Calculated properties

[DFT (r2SCAN)] Ag2BaSiS3Se (No. 8): ΔEf = -1.05 eV per atom
[revTPSS] HfMgN2 (No. 166): ΔEf = -1.54 eV per atom
[DFT (r2SCAN)] AgNa3Cs2F6 (No. 5): ΔEf = -2.60 eV per atom
[r²SCAN+rVV10] Ru4NiPd3P4 (P-43m): ΔEf = -0.51 eV per atom
[WC] NbBiBa2O6 (No. 12) (remark: doubtful: it includes the strain energy of another functional's geometry): ΔEf = -2.55 eV per atom
[r²SCAN+D3(BJ)] PtNa2I6 (No. 148): ΔEf = -1.00 eV per atom
[r²SCAN+SOC] Ti4Si3Pt (Cmmm): ΔEf = -0.70 eV per atom
[mBEEF] Mg2Sb2S4BrCl (Cm): ΔEf = -1.03 eV per atom
[DFT (r2SCAN)] Li2MgSiSSe3 (No. 8): ΔEf = -1.18 eV per atom
[PET-MAD-S 1.6 (machine-learned potential)] Zr2ZnAl (I4/mmm): ΔEf = -0.42 eV per atom
[hybrid DFT (HSE06)] CuPb2O2F2 (No. 139): ΔEf = -1.37 eV per atom
[WC] AlGaBNAs2 (No. 8): ΔEf = -0.24 eV per atom
[DFT (PBEsol)] SiGe (P-3m1): ΔEf = 0.03 eV per atom
[DFT (LDA)] PdNb (No. 129): ΔEf = -0.30 eV per atom
[PBEsol+D3(BJ)] AlInZn3S6 (No. 146) (remark: doubtful: it includes the strain energy of another functional's geometry): ΔEf = -0.86 eV per atom
[hybrid DFT (HSE06)] GaInAlCo4Ge (No. 25) (remark: doubtful): ΔEf = -0.07 eV per atom